We ran r²SCAN on ThPb (116) in #141 and found that its surface energy is 0.89 J/m². When MnAl2Si in P42nm is calculated with r²SCAN, the shear modulus is 52 GPa and the Young's modulus is 137 GPa. When MgAl2SiN4 in #31 is calculated with r²SCAN, the density is 3.21 g/cm³, the energy above competing phases is 4 meV/atom and the cohesive energy is 5.59 eV/atom. When Cr3N in #182 is calculated with PBEsol, the shear modulus is 153 GPa and the Young's modulus is 390 GPa. We ran r²SCAN on La5Si3 in I4/mcm and found that its magnetic moment is 0.12 μB per atom. We ran r²SCAN on Sn4(C2O4)(PO4)2 in P21/c and found that its density is 4.04 g/cm³, its energy above competing phases is 112 meV/atom and its cohesive energy is 5.19 eV/atom. We ran r²SCAN on Mn2Co3Al in #164 and found that its mean surface energy of the equilibrium shape is 2.32 J/m², its share of the equilibrium shape on its main form of face is 34 %, its flatness of the equilibrium shape is 1.01, its elongation of the equilibrium shape is 1, its sphericity of the equilibrium shape is 0.96 and its formation energy of a 5 nm particle is -0.060 eV per atom. We ran r²SCAN on Ba8Au5 in #12 and found that its calculated band gap is 0.00 eV. When Ti7Mo(CO3)16 (1-10) in #2 is calculated with r²SCAN, the surface energy is 0.69 J/m². We ran r2SCAN+rVV10 on CsCl-type CaCd and found that its volume is 27.3 Å³ per atom. We ran r²SCAN on Pa3Pd7P4 (10-1) in #12 and found that its work function is 4.30 eV. When ScNbNi6 in Pmm2 is calculated with r²SCAN, the bulk modulus is 190 GPa.